With GFN1-xTB (tight binding), we obtain for B2NP (space group P-4m2) (at 6 gigapascals) a computed band-gap energy of 2.47 eV.

Calculations on Al3B2N5 (space group R3m) with TASK yield a computed band-gap energy of 4.27 eV.